DFT results

r2SCAN+rVV10 predicts that Ba4RhAuZn2 (space group P-6m2) has a K0 of 20 GPa.

DFT (r2SCAN) predicts that LaRe2Si2 (space group Imma) has a K0 of 149 GPa.

DFT (r2SCAN) predicts that tetragonal YZr2Co3 (space group P4/mmm, no. 123) has a K0 of 114 GPa.

r2SCAN+rVV10 gives monoclinic C5H6N2S (space group C2/c, no. 15) a K0 of 14 GPa.

DFT (r2SCAN) predicts that tetragonal Ba2Au7Ge (space group P-4m2, no. 115) has a K0 of 74 GPa.

DFT (r2SCAN) gives triclinic Mg2In3Sn2 (space group P-1, no. 2) a K0 of 46 GPa.

DFT (r2SCAN) gives tetragonal Ti10PtSb5 (space group I422, no. 97) a K0 of 134 GPa.

DFT (r2SCAN) predicts that tetragonal Mn7GaN2 (space group P4/mmm, no. 123) has a K0 of 121 GPa.